Calculations on a C atom (bonded to H, 2 C and Co; one of 5 alike) of intact adsorbed CoCp(CO)2 on fluorinated (-111) surface of monoclinic HfO2 with 18.3 F atoms per nm² (coverage = 0.76/nm2) with HSE06 ΔSCF on r2SCAN+rVV10 geometries (remark: not checked against measurements; the surface is metastable, as it has a lower form; a bond of the surface opens) yield a core-level C 1s binding-energy shift (relative to C bonded to H, 2 C and Co in gaseous CoCp(CO)2) of -0.01 eV.
With r2SCAN ΔSCF on r2SCAN+rVV10 geometries, we obtain for a C atom (in C4H10AlO3; bonded to 3 H and C; one of 2 alike) of the adsorbed product of the step O-AlEt2* + O3 → O-AlEt(OOOEt)* (earlier: AlEt3 monomer binds at O-H and loses Et as C2H6) on (101)-oriented α-cristobalite SiO2 with a single-silanol surface concentration of 4.9 × 10¹⁴ cm⁻² (coverage = 0.61/nm2) (remark: not checked against measurements; the product may have lower forms) a C 1s binding energy shift relative to C bonded to 3 H and C in gas-phase AlEt3 of -0.45 eV, an initial-state C 1s CLS vs. C bonded to 3 H and C in gas-phase AlEt3 of 0.08 eV and a final-state (screening) contribution to the C 1s binding-energy shift relative to C bonded to 3 H and C in gaseous AlEt3 of -0.53 eV.
With r2SCAN ΔSCF, we obtain for a pair made of Al-site C and Al-site Si in alpha-alumina (#167) (charge 0, atom: C with 3 O at 1.50 Å and 1 Al at 2.10 Å, part of the defect) (remark: such values missed their lab check; less sure, as charge may have moved towards the hole) a C 1s core-level binding energy shift relative to substitutional C on the Al site in charge state +1 of -4.35 eV and a C 1s XPS shift due to final-state effects (referenced to carbon substituting for aluminum in the +1 charge state) of -0.03 eV.